Computed values

crystal; space group; system; theory; remark; formation energy [eV]
ordered Hg₀.₄Zn₀.₆Se₀.₄Te₀.₆; Cm; Oᵢ×, pure-element reservoirs, 30-atom supercell; PBEsol+D3(BJ); doubtful: it includes the strain energy of another functional's geometry; -0.60
ordered Hf₀.₆Zr₀.₄S₁.₆Te₀.₄; P-3m1; S_Te×, pure-element reservoirs, 45-atom supercell; r2SCAN; doubtful: it includes the strain energy of another functional's geometry; -1.30
magnesium cadmium zinc sulfide (MgCd₂Zn₃S₆); Cm; Fᵢ×, pure-element reservoirs, 36-atom supercell; r2SCAN+rVV10; doubtful: it includes the strain energy of another functional's geometry; -2.19
VCr4Al; F-43m; neutral V-on-Cr antisite, 24-atom cell, from the pure elements; HSE06; doubtful: it includes the strain energy of another functional's geometry; -1.14
barium iridium phosphide (BaIrP); P2₁3; V_Ba×, pure-element reservoirs, 48-atom supercell; r2SCAN; -; 3.57
ScPt12Sn3; P4/mmm; neutral Pt vacancy (site 5 of 5), 32-atom cell, from the pure elements; r2SCAN+D3(BJ)-ATM; -; 0.66
cobalt nickel germanide (CoNi₆Ge₄); P3m1; V_Ge× (next to 10 Ni), pure-element reservoirs, 33-atom supercell; MACE-MPA-0 (machine-learned potential); -; 1.19
ordered Ga₀.₄Al₀.₆As₀.₈Sb₀.₂; Imm2; Fᵢ×, pure-element reservoirs, 30-atom supercell; PBEsol; -; -2.96
zirconium aluminum sulfide (Zr₃AlS); Cmcm; Alᵢ×, pure-element reservoirs, 30-atom supercell; LDA; doubtful: it includes the strain energy of another functional's geometry; 1.41
intermetallic HfPt₅Al; P4/mmm; Alᵢ×, pure-element reservoirs, 28-atom supercell; PBEsol; -; -2.30
ordered GaP₀.₈Sb₀.₂; Cm; V_Ga× (site 5 of 5), pure-element reservoirs, 30-atom supercell; HSE06; doubtful: it includes the strain energy of another functional's geometry; 4.78
intermetallic FePtNi₂; I4/mmm; V_Fe×, pure-element reservoirs, 32-atom supercell; HSE06; doubtful: it includes the strain energy of another functional's geometry; 1.60
intermetallic MgSc₁₄Hf; P4/mmm; Scᵢ×, pure-element reservoirs, 32-atom supercell; PET-MAD-S 1.6 (machine-learned potential); doubtful; 2.37
scandium palladium antimonide (Sc₃Pd₁₂Sb); P4/mmm; V_Pd× (site 5 of 5), pure-element reservoirs, 32-atom supercell; GAM; doubtful: it includes the strain energy of another functional's geometry; 1.67
La2BiSbTe2; P-4m2; neutral Bi-on-La antisite, 24-atom cell, from the pure elements; LDA; doubtful: it includes the strain energy of another functional's geometry; 4.25
La10In3Sb3; P-62m; neutral Sb vacancy, 32-atom cell, from the pure elements; PBEsol; -; 3.73